Computed values

When the nitrogen–tin complex (N_O–Sn_Hf) in monoclinic hafnium(IV) oxide (charge +2, spin 1/2, on the O site with 3 Hf at a mean 2.08 Å, about C1 symmetry, nucleus: Hf with 7 O at 2.05 to 2.26 Å, 3.06 Å from the atom with the most spin) is calculated with hybrid DFT (HSE06) (remark: the isotropic part lacks core polarization), the smallest-magnitude principal value of the ¹⁷⁷Hf hyperfine tensor is 14.8 MHz, the ¹⁷⁷Hf HFC principal value Aii (second largest in magnitude) is 14.9 MHz and the hafnium-177 hyperfine interaction tensor eigenvalue farthest from zero is 19.3 MHz.